Simulation summary

According to DFT-PBE, a neutral Ti vacancy (site 2 of 2) in Ti3WC2 (space group Ima2) (24-atom cell) has a density of states within about 0.4 eV of the Fermi level of 0.600 states/eV per atom. According to PBE+D3(BJ), CdI2-type HfSe2 has a lattice constant a of 3.715 Å, a lattice constant c of 6.079 Å, a density of 7.688 g/cm³, a mean distance to the nearest neighbour of 2.666 Å and a mean distance from Hf to its 6 nearest neighbours of 2.666 Å. In experiments on it, a = 3.748, c = 6.159 Å (octahedral coordination) and the density is 7.46 g/cm³. According to MACE-MPA-0 (machine-learned potential), WCr2P3 (space group P-6m2) has a formation energy of -0.44 eV per atom. At the r²SCAN+rVV10 level, the Mg4ZnO5 (100) surface (space group C2/m) (film thickness 12.9 Å) shows a calculated smallest direct gap of 0.547 eV. According to PET-OMat-S (machine-learned potential), L12 Ag3Au (space group Pm-3m) has a shear modulus (Hill average) of 23.43 GPa, a Young's modulus (Hill average) of 65.04 GPa and an energy of mixing from Ag and Au in the Fm-3m structure of -55.22 meV/atom. According to DFT-PBEsol, the delafossite PtCoO2 (11-20) surface (film thickness 4.2 Å) has a work function of 4.78 eV. At the GLLB-SC level, Mg2SnGeN4 (space group Pc) shows a calculated band gap of 3.24 eV. According to revPBE, tetragonal Heusler FeRh2Sb has a magnetic moment of 0.85 μB per atom. In the lab, FeRh2Sb (phase not stated) shows a saturation moment per atom of 0.7 μB (77 K, in 7 kOe). According to LAK, neutral V_N (site 4 of 4) in Ge3Si3N8 (space group C2) (28-atom simulation cell, with respect to the elemental phases) (remark: doubtful: it includes the strain energy of another functional's geometry) has a formation energy of 4.71 eV. At the r²SCAN+D3(BJ) level, a two-dimensional crystal of gamma-InSe (2-layer stack) shows a calculated smallest direct gap of 1.468 eV. Measurements on bulk InSe (rhombohedral, R3m) find a smallest direct gap of 1.35 eV. At the DFT-PBE level, the GeSiO4 (100) surface (space group P2_1) (film thickness 4.4 Å) (remark: doubtful: it includes the strain energy of another functional's geometry) shows a surface energy of 0.47 J/m². According to DFT-PBEsol, W substituting for Mo in TiMoAg2Al4 (space group P4/mmm) (1 in 4) has a substitution energy of 0.78 eV. At the DFT-PBEsol level, MoSi2-type Au2Al (space group I4/mmm) shows a formation energy of -0.36 eV per atom. Experimentally, Au2Al (γ) has a formation enthalpy of -104.7 kJ/mol. At the rev-vdW-DF2 level, neutral W_Mo in WMoTe4 (space group P-6m2) (24-atom simulation cell, with respect to the elemental phases) (remark: doubtful) shows a formation energy of 0.60 eV. At the PET-OMat-S (machine-learned potential) level, InVC2 (space group P6_3mc) shows a lowest optical phonon at the zone centre (negative if imaginary) of 52.14 cm⁻¹. At the DFT-r2SCAN level, As_Se in ZnAlInSe4 (space group I-4) (1/20 substitution) shows a lattice constant a of 5.583 Å, a lattice constant c of 11.53 Å, a mean distance from the doped site to its 3 nearest neighbours of 2.488 Å and a change in volume per atom of -0.117 %. At the PET-OMat-S (machine-learned potential) level, BaSrNiWO6 (space group F-43m) (remark: doubtful: the cell and its end members may not have kept one structure) shows an energy of mixing from Ba2NiWO6 and Sr2NiWO6 in the Fm-3m structure of 7.083 meV/atom. According to PET-MAD-S 1.6 (machine-learned potential), neutral V_Mo (site 1 of 3) in WMoSi4 (space group P2) (36-atom simulation cell, with respect to the elemental phases) has a formation energy of 2.76 eV. At the DFT-PBE level, the ThCr2Si2-type BaNi2As2 (100) surface (film thickness 8.3 Å) shows a surface energy of 0.63 J/m². At the DFT-r2SCAN level, ZnCdTe2 (space group P-4m2) shows a calculated band gap of 1.43 eV. At the HSE06@PBE level, the rhombohedral In2O3 (0001) surface (film thickness 9.7 Å) shows a calculated band gap of 2.83 eV. Experiment gives bulk In2O3 (corundum (α), R-3c) an optical gap of 3.7 eV. At the DFT (LDA) level, FeCoPdNi (space group Pmmm) shows a density of states within about 0.4 eV of the Fermi level of 0.928 states/eV per atom, a spin polarisation near the Fermi level of -44.67 % and a largest spin moment on one atom of 2.783 μB. At the DFT-PBE level, CsTlIBr2 (space group P4/mmm) (remark: doubtful: the cell and its end members may not have kept one structure) shows an energy of mixing from CsTlBr3 and CsTlI3 in the Pm-3m structure of 3.892 meV/atom. According to PET-OMat-S (machine-learned potential), Ru_Co (next to 2 Co, 6 Ni and 4 Pt) in Co3Pt2Ni3 (space group Pmmm) (1/12 substitution) has a substitution energy of 0.62 eV. At the DFT-PBEsol level, Ag4IBr3 (space group Pm-3m) shows a highest zone-centre vibration of the computed cell of 131.4 cm⁻¹ and an energy of mixing from AgBr and AgI in the Fm-3m structure of 3.800 meV/atom. At the DFT-r2SCAN level, Zn_Ga in InGaAl2N4 (space group P-42m) (1/4 substitution) shows a substitution energy of 2.46 eV. At the HSE06@PBE level, the alpha-quartz GeO2 (0001) surface (space group P3_221) (film thickness 7.6 Å) shows an electron affinity of 5.06 eV. At the DFT-PBE level, neutral As_Fe (9-fold site) in Cu2Sb-type Fe2As (supercell of 24 atoms, under arsenic-rich conditions) shows a formation energy of 0.95 eV. At the DFT-PBEsol level, the (10-10) surface of L11 NiCu (space group R-3m) (5.7 Å film) shows a work function of 4.87 eV. According to DFT-PBE, the α-CaF2 (111) surface (film thickness 15.6 Å) has an ionization energy of 8.11 eV. As measured, CaF2 (Fm-3m) has an ionisation energy of 11.96 eV (printed as work function, Fermi energy plus half the gap). At the DFT-r2SCAN level, the Sn2Si2Ge3C (010) surface (space group Cm) (film thickness 3.9 Å) (remark: doubtful) shows a density of states within about 0.2 eV of the Fermi level of 0.414 states/eV per atom. At the DFT-r2SCAN level, Al2AsN (space group P-4m2) shows a density of states within about 0.4 eV of the Fermi level of 0.169 states/eV per atom.